Simulation summary

At the HSE06 level, Cu2MgBr4 (space group I-42m) shows a calculated direct gap E_g^dir of 3.14 eV, a calculated density of 4.07 g/cc and a decomposition energy (negative if stable) of 33 meV atom⁻¹.

At the HSE06 level, NaCa3MgFeSi4O14 (space group P1) shows a calculated direct gap E_g^dir of 4.63 eV.

At the r²SCAN+D4 level, YSbS3 (space group P21/m) shows a calculated direct gap E_g^dir of 1.09 eV.

According to HSE06, MgZn3Se4 (space group P-43m) has a calculated direct gap E_g^dir of 2.58 eV, a calculated density of 4.65 g/cc and a decomposition energy (negative if stable) of 12 meV atom⁻¹.

At the HSE06 level, AgCuCdSnSe4 (space group I-4) shows a calculated direct gap E_g^dir of 0.74 eV.

According to r2SCAN, Sr2NiIrO6 (space group I4/m) has a calculated direct gap E_g^dir of 0.70 eV.

At the HSE06 level, Sr2LaSbO6 (space group P21/c) shows a calculated direct gap E_g^dir of 5.79 eV, a calculated density of 5.89 g/cc and a decomposition energy (negative if stable) of -6 meV atom⁻¹. In the lab, Sr2LaSbO6 (cubic, Fm-3m) shows a density of 5.91 g/cm³.

According to HSE06, KTbO2 (space group R-3m) (remark: 4f levels left out) has a calculated direct gap E_g^dir of 5.58 eV.

According to HSE06, Mg3MoO6 (space group R3) has a calculated direct gap E_g^dir of 4.16 eV, a calculated density of 4.21 g/cc and a decomposition energy (negative if stable) of 64 meV atom⁻¹.

According to HSE06, Cu2MgSnTe4 (space group I-42m) has a calculated direct gap E_g^dir of 0.91 eV.

At the HSE06 level, BaZn2O3 (space group Cmc21) shows a calculated direct gap E_g^dir of 3.54 eV, a calculated density of 5.81 g/cc and a decomposition energy (negative if stable) of 9 meV atom⁻¹.

At the rev-vdW-DF2 level, InAsSe (space group Pnma) shows a calculated direct gap E_g^dir of 0.53 eV.